compound, space group, case, functional, remark, result
PtIn5, I4/mcm, "(110) face, slab thickness = 7.0 Å", DFT-r2SCAN, -, density of states within about 0.2 eV of the Fermi level 0.442 states/eV per atom
VW2GeSi5, Fmm2, "(010) face, slab thickness = 6.8 Å", DFT-r2SCAN, -, density of states within about 0.2 eV of the Fermi level 0.610 states/eV per atom
Ag2Cu2TeO6, C2/m, "(010) face, slab thickness = 13.2 Å", DFT-PBEsol, not the ground state, density of states within about 0.2 eV of the Fermi level 0.371 states/eV per atom; spin polarisation near the Fermi level -18.96 %; largest spin moment on one atom 0.534 μB
Ta2WO6, P42/mnm, "(001) face, slab thickness = 8.5 Å", DFT-PBEsol, -, density of states within about 0.2 eV of the Fermi level 0.625 states/eV per atom
WSnS3Se, Imm2, "(110) face, slab thickness = 15.3 Å", HSE12s, -, density of states within about 0.2 eV of the Fermi level 0.185 states/eV per atom
Nb2FeGa3, P63/mmc, "(10-10) face, slab thickness = 8.7 Å", DFT-PBEsol, -, density of states within about 0.2 eV of the Fermi level 0.684 states/eV per atom
Mo2RuNi, I4/mmm, "(100) surface, 7.6 Å film", DFT-r2SCAN, -, density of states within about 0.2 eV of the Fermi level 0.840 states/eV per atom
YCu4Zn2, I4/mmm, "(100) face, slab thickness = 6.4 Å", r2SCAN+SOC, -, density of states within about 0.2 eV of the Fermi level 0.428 states/eV per atom
MgMnAu2, Fm-3m, "(110) face, slab thickness = 6.8 Å", DFT-PBEsol, -, density of states within about 0.2 eV of the Fermi level 0.483 states/eV per atom; largest spin moment on one atom 4.085 μB
NiAgCu3, R3m, "(11-20) face, slab thickness = 3.9 Å", DFT-PBEsol, doubtful, density of states within about 0.2 eV of the Fermi level 0.644 states/eV per atom; spin polarisation near the Fermi level -28.32 %
Hf3Pt2NiAl3, P-62m, "(10-10) surface, 18.3 Å film", DFT-r2SCAN, doubtful, density of states within about 0.2 eV of the Fermi level 0.426 states/eV per atom
TaSn2S6, C2/m, -, BEEF-vdW, -, density of states within about 0.2 eV of the Fermi level 0.191 states/eV per atom
SrIrIn2, Cmcm, "(001) face, slab thickness = 8.0 Å", DFT-PBEsol, -, density of states within about 0.2 eV of the Fermi level 0.484 states/eV per atom
YSc2Al6, P6/mmm, -, DFT-HSE06, -, density of states within about 0.2 eV of the Fermi level 0.311 states/eV per atom
FeCo2Ni, P4mm, "(110) face, slab thickness = 3.5 Å", HISS, -, density of states within about 0.2 eV of the Fermi level 0.137 states/eV per atom; spin polarisation near the Fermi level 99.95 %; largest spin moment on one atom 3.292 μB
Pd6AuZn2, -, "(010) thin film, approximately 11 Å in thickness, {001}-oriented in the parent tetragonal frame, copper in place of the outermost palladium", DFT-PBEsol, -, density of states within about 0.2 eV of the Fermi level 0.377 states/eV per atom
KPrO2, R-3m, -, DFT-r2SCAN, -, density of states within about 0.2 eV of the Fermi level 1.266 states/eV per atom; mean Fermi velocity 0.463 10⁵ m/s; spin polarisation near the Fermi level 100 %; largest spin moment on one atom 1.841 μB
Ti2In2N, R-3m, -, r2SCAN+SOC, -, density of states within about 0.2 eV of the Fermi level 0.534 states/eV per atom
TaSnSe2, P-6m2, "(11-20) face, slab thickness = 10.2 Å", rVV10, doubtful, density of states within about 0.2 eV of the Fermi level 0.431 states/eV per atom
Y4Rh2Au, R-3m, "(10-11) face, slab thickness = 12.4 Å", DFT-r2SCAN, -, density of states within about 0.2 eV of the Fermi level 0.730 states/eV per atom
TiVGe, I4/mmm, -, DFT (LDA), -, density of states within about 0.2 eV of the Fermi level 0.602 states/eV per atom
ZrTiAs2, R3m, "(11-20) face, slab thickness = 5.5 Å", DFT-PBEsol, -, density of states within about 0.2 eV of the Fermi level 0.673 states/eV per atom
LaRhGe, P63/mmc, "(11-20) face, slab thickness = 6.4 Å", optB88-vdW, -, density of states within about 0.2 eV of the Fermi level 1.012 states/eV per atom
ZnSn2Bi, R3m, -, sX-LDA, -, density of states within about 0.2 eV of the Fermi level 0.386 states/eV per atom; mean Fermi velocity 9.330 10⁵ m/s
Zr2ZnSi, Amm2, "(010) surface, 7.6 Å film", DFT-PBEsol, -, density of states within about 0.2 eV of the Fermi level 0.846 states/eV per atom
MoIr5Al4, P4/mmm, "(101) surface, 11.4 Å film", DFT-HSE06, -, density of states within about 0.2 eV of the Fermi level 0.259 states/eV per atom
Nb7Rh6, R-3m, "(10-11) face, slab thickness = 13.3 Å", r2SCAN+SOC, -, density of states within about 0.2 eV of the Fermi level 1.034 states/eV per atom
YGa3Al2, P-3m1, -, DFT (LDA), -, density of states within about 0.2 eV of the Fermi level 0.212 states/eV per atom
Sc4SiPS2, I-4m2, "(100) surface, 13.1 Å film", DFT-r2SCAN, -, density of states within about 0.2 eV of the Fermi level 0.229 states/eV per atom
CaPdBi, Pnma, "(100) face, slab thickness = 3.7 Å", DFT-PBEsol, -, density of states within about 0.2 eV of the Fermi level 0.644 states/eV per atom
Ag3SiTe4, Pmn21, "(110) surface, 11.3 Å film", HSE03, -, density of states within about 0.2 eV of the Fermi level 0.486 states/eV per atom
Ti3Pt5, P4/mmm, "(110) face, slab thickness = 9.3 Å", DFT-HSE06, -, density of states within about 0.2 eV of the Fermi level 0.494 states/eV per atom